First-principles data

Task: estimate the r²SCAN+rVV10 result for scheelite-type CaMoO4 in I41/a.
Answer: crystal density 4.343 g cm⁻³, average nearest-neighbor distance 1.885 angstrom, cell length a 5.202 angstrom, unit-cell edge length c 11.30 angstrom and mean distance d$_{avg}$ of the 4 nearest atoms from the Ca site 2.426 angstrom
As measured, it has a density of 4.255 g/cm³ (single crystal, 298 K) and a = 5.226, c = 11.43 Å (scheelite, 298 K, X-ray diffraction).

Task: estimate the HSEsol result for In2O3 in Cmc21 (-1.5% biaxial strain in the (001) plane) (remark: doubtful).
Answer: directionally averaged hole effective mass (harmonic mean) 2.505 m₀

Task: estimate the DFT-r2SCAN result for chromium orthovanadate (CrVO$_{4}$) in Cmmm, orthorhombic (remark: doubtful).
Answer: magnetic moment 0.50 μ_B/atom

Task: estimate the PBEsol+DMFT result for intermetallic Rh$_{3}$NiGa$_{2}$ in P$\bar{3}$m1, trigonal.
Answer: maximum dynamically screened moment of a d shell in the paramagnetic state 0.585 Bohr magnetons, max. instantaneous d moment 1.190 Bohr magnetons and ratio of the quasiparticle effective mass to the band mass 1.837

Q: What does DFT-PBEsol give for bismuth fluoride (BiF$_{3}$) in P6$_{3}$/mmc, hexagonal (under 2.5 GPa pressure)?
A: The absorption edge at α = 10 μm⁻¹ is 5.313 eV, the reflectance (589 nm) is 12.25 %, the refractive index at 589 nm is 2.077, the extinction coefficient κ (λ = 589 nm) is 0.000, the refractive index at 193 nm is 2.680 and the extinction coefficient κ (λ = 193 nm) is 1.351.
When BiF3 (cubic, Fm-3m) at ambient pressure is measured, the refractive index is 1.74 (at 589 nm).

Task: estimate the rVV10 result for Ti$_{2}$Se$_{3}$ (titanium selenide) in R$\bar{3}$m, rhombohedral.
Answer: D(E) averaged from about 0.2 eV below to about 0.2 eV above E$_{F}$ 1.098 states/eV per atom

Task: estimate the DFT-r2SCAN result for InGeBi in Pnma (on the lattice of InSnBi).
Answer: calculated E$_{gap}$ 0.00 eV

Task: estimate the MACE-MPA-0 (machine-learned potential) result for intermetallic Cs$_{4}$RbKBi$_{2}$ in P$\bar{6}$2m, hexagonal.
Answer: volume per atom 56.7 Å³ per atom